Simulation summary

* bare (100) face of TiN, reaction [C6H6N]* + Mo(cht)(CO)3 → [C6H6N]Mo(cht)(CO)2* + CO (Mo(cht)(CO)3 = tricarbonyl(cycloheptatriene)molybdenum) at a full inhibitor layer of aniline (bound by aniline → C6H6N* + ½ H2; 4.5 per nm²), less one molecule per cell,, 1.78 nm² supercell, gas pressure 10 Pa: transition-state theory on r2SCAN+rVV10 (remark: not checked against measurements; a spectator ligand has slipped on or left its metal; its electronic state is in doubt; with estimated vibrations) base-10 logarithm of the Arrhenius A factor for reaction from the adsorbed precursor state in s⁻¹ at 250 °C 10.8